DFT results

compound & theory & remark & pKa at 25 °C \\
\hline
acid–base equilibrium [Ru(NH$_{3}$)$_{5}$(H$_{2}$O)]²⁺ ⇌ H⁺ + [Ru(NH$_{3}$)$_{5}$(OH)]⁺ in aqueous medium & ωB97M-V/C-PCM//B3LYP-D4 with no outer waters and a literature proton hydration energy & the same calculation in ωB97M-V/SMD missed its lab check & 15.4 \\
dissociation of aqueous [HfF(OH)$_{3}$(H$_{2}$O)$_{2}$] into H⁺ and [HfF(OH)$_{4}$(H$_{2}$O)]⁻ & r²SCAN-D4/SMD//B3LYP-D4 with no outer waters and a literature proton hydration energy & the same calculation in ωB97M-V/SMD missed its lab check; the method's mean absolute error on like measurements is 4.0 log units & 8.6 \\